Crystal, Symmetry, System, Theory, "DMFT magnetic-ion character of the band-edge states (lesser of the two edge values, 0 if there is no gap or a broad band defines it) [%]"
NiMnO2, R-3m, "double counting: following, kelvin: 600", PBEsol+DMFT at 600 K, 0.0